Computed values

SiO$_{2}$(101) surface (α-cristobalite) bearing 4.9 OH/nm² as single silanols, reaction Co(CO)3(NO) → Co(CO)2(NO)* + CO (neutral ligand's displacement), 1.63 nm² supercell
functional: transition-state theory on rev-vdW-DF2//r2SCAN+rVV10
remark: not checked against measurements
log10 k$_{ads}$→TS (k in s⁻¹) at 300 °C: 1.9
log10 k$_{ads}$→TS (k in s⁻¹) at 400 °C: 3.7

polar orthorhombic hafnium oxide in Pca2$_{1}$, orthorhombic, Ti-on-Hf substitution, charge -2, spin 1, about C1 symmetry, nucleus: Hf with 7 O at 2.06 to 2.28 Å, 3.51 Å from the atom with the most spin
functional: PBEsol on HSE06 geometries
remark: the electron may be partly the host's own
N↑ − N↓ in the atom's Voronoi cell: 0.007 electrons